* monoclinic hafnia, Lu_Hf, charge 0, spin 1/2, about C1 symmetry, nucleus: O with 2 Hf at 2.00 to 2.09 Å and 1 Lu at 2.14 Å, 2.86 Å from the atom with the most spin: DD-PBE0 on HSE06 geometries (remark: a lower, rearranged state exists) ¹⁷O Fermi contact term -4.36 MHz, ¹⁷O anisotropic hfi parameter (A∥ − a)/2 -4.59 MHz, quadrupolar coupling constant χ of oxygen-17 1.05 MHz, site spin magnetisation (Voronoi-cell integration) 0.025 electrons